{"compound": "Al2O3 (amorphous)", "system": "one triplet O2 molecule", "method": "transition-state theory on rev-vdW-DF2 on r2SCAN+rVV10 geometries", "remark": "not checked against measurements; a learned potential made the glass; the search can miss sites where the gas takes an electron or reacts; for the intact gas, which may also react with the glass; uncertain by an order of magnitude or more; a real film may be far more permeable; in some cells the gas reacts beyond the saddle, or the gas is partly an ion, which semilocal DFT favours, or some of the gas's spin passes to the glass, or a lower path may be missing, or what the saddle joins is unconfirmed, or the barrier is only a lower bound for its path, or the top is approximate, as no saddle converged, or the gas only turns or shifts at the saddle", "log10 of the permeability in mol/(m s Pa) (dilute gas, 25 °C, median over 5 cells)": -87.4, "log10 of the permeability in mol/(m s Pa) (dilute gas, 200 °C, median over 5 cells)": -61.0, "log10 of the permeability in mol/(m s Pa) (dilute gas, 400 °C, median over 5 cells)": -47.6}
{"compound": "Σ57 (445)[1-10] symmetric tilt grain boundary in bcc W", "method": "LAK + Landauer transport", "remark": "the same calculation in r2SCAN missed its lab check", "specific resistance [fΩ m²]": 1.83, "mean electron reflection probability [%]": 57.4, "Landauer conductance per area [×10¹⁵ S/m²]": 0.3128}
{"compound": "zinc-blende InP", "space_group": "F-43m", "system": "Bi on In's site, net spin 1 μB at charge +1 and 0 μB at charge 0", "method": "HISS", "mass-weighted displacement ΔQ between the charge states (+1/0) [amu^½ Å]": 1.46, "largest displacement of an atom between the charge states (+1/0) [Å]": 0.06}
{"compound": "amorphous GaZnO_x (Ga/Zn = 2/1)", "system": "O atom (bonded to 2 Ga and 1 Zn; 3.60 Å from the defect) at an O vacancy holding one H (charge +1; as H on metal; the missing O was bonded to 3 Ga; nearest metals Ga at 1.8 Å, Ga at 1.9 Å, Ga at 2.8 Å, Ga at 3.5 Å and Ga at 3.7 Å)", "method": "HSE06 on r2SCAN geometries", "remark": "such values missed their lab check; a learned potential made the glass; includes a lasting rearrangement of the glass", "quadrupole coupling C_Q of ¹⁷O [MHz]": 5.11}
{"compound": "F migration along the Σ5 (310)[001] symmetric tilt grain boundary in fcc Cu", "method": "GGA-PBEsol", "remark": "the same calculation in r2SCAN missed its lab check", "activation energy including any defect formation (along [001]) [eV]": 0.49, "activation energy including any defect formation (along [1-30]) [eV]": 1.04, "activation energy in the easiest direction minus the bulk's [eV]": -0.72, "activation energy in the easiest direction minus the bulk's, plus the segregation energy [eV]": -1.73}
{"compound": "diamond cubic Si", "space_group": "Fd-3m", "system": "Ge on Si's site next to interstitial N, net spin 1 μB at charge 0 and 0 μB at charge -1, in a metastable form at charge -1", "method": "HISS", "remark": "this method missed its lab check", "transition level above valence band (0/-1) [eV]": 1.36, "transition level below conduction band (0/-1) [eV]": 0.06}
{"compound": "amorphous In-Ga oxide (In:Ga = 1:2)", "system": "In atom (neighbours O at 2.09, 2.11, 2.16, 2.18, 2.22 and 2.29 Å; nearest metal Ga at 2.88 Å; 4.66 Å from the defect) at an O vacancy with one H 2.5 Å away (charge 0; as H on metal; the missing O was bonded to 1 In and 3 Ga; the metals nearest to the vacant site are Ga at 1.8 Å, Ga at 2.0 Å, Ga at 2.3 Å, In at 2.6 Å and Ga at 3.2 Å)", "method": "HSE06 on r2SCAN geometries", "remark": "a learned potential made the glass; this form is never the stable one in HSE06", "net s spin on the atom (in its PAW sphere) [electrons]": 0.002, "net p spin on the atom (in its PAW sphere) [electrons]": 0.001, "net d spin on the atom (in its PAW sphere) [electrons]": 0.000}
{"compound": "an O vacancy holding two H in amorphous Ga-Zn oxide (Ga:Zn = 5:1)", "method": "HSE", "remark": "a learned potential made the glass; not checked against measurements", "standard deviation over sites of the lowest single-hop barrier (charge 0, from two H on metals to H2) [eV]": 0.22}
{"compound": "Zn2SiO4 (amorphous)", "system": "reaction Zn-O + H2 → Zn-H + H-O of one molecule with one Zn-O bond, one Zn–O bond (3.36 Å, chosen for a low saddle-point energy), Zn under attack 3-fold coordinated by O, leaving O shared by 1 Si and 2 Zn at 65°, 113° and 139° to the bond", "method": "rev-vdW-DF2 on r2SCAN+rVV10 geometries", "remark": "barely checked against measurements; a learned potential made the glass; other bonds change too; probably about 0.2 eV too low, to judge by coupled cluster on molecules; the search is unsure in glasses with a metal; reducing the cations instead may be far more favourable; the attacked bond doesn't fully break; a higher saddle may lie on the way; counted from a lower form of the glass", "transition-state energy (relative to the free gas and the empty glass) [eV]": 0.05}
{"compound": "hexacoordinate site on the (01-12) face of GaF3", "system": "ligand transfer F* + SiHCl(CH3)2 → Cl* + SiHF(CH3)2, which hands Cl to a top Ga atom (originally bonded to 6 F), surface unit cell of 2.01 nm²", "method": "r2SCAN+rVV10", "remark": "this method missed its lab check on barriers; a lower path may exist; a more strongly bound state lies off this path", "overall barrier (largest rise from any state to a later one, desorption included) [eV]": 1.35}
{"compound": "AlN, layered hexagonal, buckling suppressed by constraint, cation-site dopants Ga (16.7%) and Lu (16.7%)", "system": "zero stress, one Al32Ga8Lu8N48 special quasirandom structure (SQS)", "method": "GGA-PBEsol", "remark": "not checked against measurements", "energy relative to the wurtzite phase [meV per formula unit]": 200.7}
{"compound": "a-Ga2O3", "system": "O atom (bonded to 3 Ga; 2.74 Å from the defect) at an O vacancy holding one H (charge +1; as H on metal; the missing O was bonded to 3 Ga; nearest metals Ga at 1.7 Å, Ga at 1.9 Å, Ga at 2.8 Å, Ga at 2.9 Å and Ga at 3.2 Å)", "method": "r²SCAN", "remark": "such values missed their lab check; a learned potential made the glass", "quadrupole coupling C_Q of ¹⁷O [MHz]": 7.15, "field-gradient asymmetry η": 0.46}
{"compound": "a-In-Ga-O (In:Ga = 1:1) containing an O_i defect", "system": "site-averaged", "method": "HISS + transition-state theory with r2SCAN prefactors", "remark": "a learned potential made the glass; not checked against measurements; it may sooner change its charge at some sites; a lower hop is often missed", "log10 of the lowest-barrier hop's rate per second (charge -2, the spare oxide ion moves on, at 100 °C)": 0.2, "log10 of the lowest-barrier hop's rate per second (charge -2, the spare oxide ion moves on, at 250 °C)": 4.0, "log10 of the lowest-barrier hop's rate per second (charge -2, the spare oxide ion moves on, at 400 °C)": 6.1}
{"compound": "layered hexagonal Zn0.67Mg0.33O (flatness imposed) with an Se content of 8.33% on the anion sublattice", "system": "zero stress, one Zn32Mg16O44Se4 special quasirandom structure (SQS)", "method": "HSE06 on r2SCAN+rVV10 geometries", "remark": "not checked against measurements", "highest filled level relative to the wurtzite phase's (aligned at the anions) [eV]": 0.15, "lowest empty level relative to the wurtzite phase's (aligned at the anions) [eV]": 0.07}
{"compound": "clean Pt(111)", "system": "ordered monolayer of the phosphonic acid C8H19O3P (R-PO(OH)2 → RPO3* + H2, R = octyl), packing density 5 molecules/nm², 1 per supercell", "method": "BEEF-vdW on rev-vdW-DF2 geometries", "remark": "this kind of calculation missed its lab check; such changes were mostly too negative", "change in work function on coating [eV]": -1.53}
{"compound": "gaseous HSCH2CH2SH", "system": "name: 1,2-ethanedithiol", "method": "binary-encounter-Bethe (BEB) theory on G0W0 levels//ωB97X-D3(BJ)", "remark": "not checked against measurements", "electron energy at the peak of the ionization cross section [eV]": 66}
{"compound": "amorphous oxide with a metal composition of In:Ga:Zn = 3:1:1", "system": "In atom (bonded to 6 O; 3.21 Å from the defect) at interstitial H (charge -1; as a hydroxyl; nearest metals Zn at 2.3 Å, In at 2.4 Å, In at 2.5 Å, In at 3.0 Å and In at 3.2 Å)", "method": "HSE06 on r2SCAN geometries", "remark": "such values missed their lab check, which had only other elements; a learned potential made the glass; it may ionize in a larger cell; metals trap two of the electrons, and in HSE06 such forms are almost never as stable as charge +1", "quadrupole coupling C_Q of ¹¹⁵In [MHz]": 275}
{"compound": "RuO2", "space_group": "P42/mnm", "system": "interstitial S, under 1 bar of S2, if no compound forms", "method": "RPBE on rescaled r2SCAN geometries", "remark": "not checked against measurements; run without spin, though r2SCAN would give the crystal moments", "log10 of the solubility in S atoms per host atom (100 °C)": -49.4, "log10 of the solubility in S atoms per host atom (400 °C)": -29.9, "log10 of the solubility in S atoms per host atom (800 °C)": -20.8}
{"compound": "the Σ11 (332)[1-10] symmetric tilt grain boundary in rock-salt HfN", "method": "r²SCAN", "remark": "not checked against measurements; the cut leaves faces that lie above the crystal's plain ones; may depend on the cell's size", "work of separation [J/m²]": 3.65}
{"compound": "zinc-blende SiGe", "system": "Ag_Si center, an ordered alloy, charge -1, spin 1, about C3v symmetry, nucleus: Ag with 4 Ge at 2.44 to 2.51 Å, part of the defect and with the most spin", "method": "PBEsol on HSE06 geometries", "remark": "the ground state is unsure", "net spin on the atom (in its Voronoi cell) [electrons]": 0.249}
{"compound": "Al_4/1T-SnS2 (monolayer)", "system": "best structure from the search, no reaction with the substrate", "method": "r2SCAN+rVV10", "remark": "this method missed its lab check; rests on an intact structure that is metastable against reacting with the surface; the flat form isn't level", "energy per atom relative to the bulk metal [eV]": 0.69, "binding energy per atom against free atoms (positive if bound) [eV]": 3.05, "energy to split into adsorbed clusters of 2 and 2 atoms [eV]": 2.17}
{"compound": "gas-phase conversion of SiHCl3 to SiHBrCl2 via protonolysis by HBr with release of HCl", "method": "ωB97X-D3(BJ)", "activation entropy at 298 K and 1 bar (from separated reactants, singlet path) [J/(mol K)]": -133.1, "zero-point contribution to the activation enthalpy (from separated reactants, singlet path) [kJ/mol]": -0.5}
{"compound": "clean Rh(111)", "system": "band of the antisymmetric C-H stretch of CH3 bonded to N (2 modes per cell) at the reacting site before the step NMe2* + H* → HNMe2 (earlier: HNMe2 dissociates at a bond to H), 1.0 nm² supercell", "method": "GGA-PBEsol", "remark": "such values missed their lab check in r2SCAN+rVV10", "harmonic wavenumber (intensity-weighted mean) [cm-1]": 2980}
{"compound": "2H-MoSe2", "system": "Co_Mo center", "method": "HSE", "distance from the Co atom to its nearest neighbour, Se (charge +1) [Å]": 2.39, "displacement of the Co atom from the lattice site (charge +1) [Å]": 0.17, "distance from the Co atom to its nearest neighbour, Se (charge 0) [Å]": 2.42, "displacement of the Co atom from the lattice site (charge 0) [Å]": 0.07, "distance from the Co atom to its nearest neighbour, Se (charge -1) [Å]": 2.37, "displacement of the Co atom from the lattice site (charge -1) [Å]": 0.07}
{"compound": "TiC", "space_group": "Fm-3m, No. 225", "system": "rhodium diffusion by exchange with a vacancy, substitutional on the C site, paired with a C vacancy, chemical potentials limited by the elemental phases or spontaneous vacancy formation, competing compounds neglected", "method": "optB86b-vdW on r2SCAN geometries", "remark": "the same calculation in r2SCAN missed its lab check; diffusion in real samples may be far faster", "activation energy of diffusion with equilibrium vacancies (Ti-rich) [eV]": 2.10, "activation energy of diffusion with equilibrium vacancies (C-rich) [eV]": 2.96}
{"compound": "H_i in a-In-Sn-Zn-O (In:Sn:Zn = 1:1:1)", "method": "HISS", "remark": "a learned potential made the glass; not checked against measurements; some of its traps are shallow in r2SCAN, and may ionise in a larger cell", "standard deviation over samples of the transition level (+1/-1, between each charge's most stable site) [eV]": 0.28}
{"compound": "OH adsorbate on 4H-SiC(000-1) with a complete C–H termination layer", "system": "molecular adsorbate, areal density 1.02 nm⁻²", "method": "r2SCAN+rVV10", "remark": "a bond of the surface opens", "net Bader charge on the adsorbate [e]": -0.85, "vacuum level shift on adsorption [eV]": 0.29, "magnitude of the adsorbate's Hirshfeld spin moment [μB]": 0.00}
{"compound": "Ru", "space_group": "P6_3/mmc, No. 194", "system": "yttrium diffusion by exchange with a vacancy, substitutional on the Ru site, paired with V_Ru", "method": "RPBE on r2SCAN geometries", "remark": "the same calculation in r2SCAN missed its lab check on differences between solutes", "activation energy of diffusion with equilibrium vacancies [eV]": 3.93, "activation energy of diffusion at a fixed vacancy concentration [eV]": 1.28}
{"compound": "GeSe2 (amorphous)", "system": "reaction Se-Se + CH3OH → Se-OCH3 + H-Se of one molecule with one Se-Se bond, at one 2.36 Å bond picked for a low transition state, with the attacked Se bonded to 1 Ge and 1 Se, and the leaving Se to 1 Se and 1 Ge at an angle of 101° to the bond, before the molecule comes", "method": "r2SCAN+rVV10", "remark": "a learned potential made the glass", "Bader charge of the attacked Se [e]": -0.23, "Bader charge of the leaving Se [e]": -0.23}
{"compound": "gaseous Ge(dmae)2⁺", "system": "doublet, cation of: bis(2-dimethylaminoethoxo)germanium", "method": "ωB97X-D3(BJ)", "zero-point energy [eV]": 8.047}
{"compound": "reaction Ir(EtCp)(cod)* → Ir(EtCp)* + cod* on Ir(211) precovered with 7.7 CO per nm²", "system": "1.82 nm² cell, cod: 1,5-cyclooctadiene", "method": "RPBE//rev-vdW-DF2", "remark": "the path may rise further; only an estimate, as no saddle converged", "energy of the transition state relative to the gas-phase reactant [eV]": 5.40}
{"compound": "cubic GaAs", "system": "Al_i center, in the q = +3 charge state", "method": "PBEsol (partly with r2SCAN force constants) + T-matrix", "remark": "not checked against measurements; the defect's scattering is probably a little low; a charged defect's resonance can depend on the cell's size", "lowest resonant phonon-scattering frequency (sharp or broad, from the scattering phase shifts) [THz]": 4.1}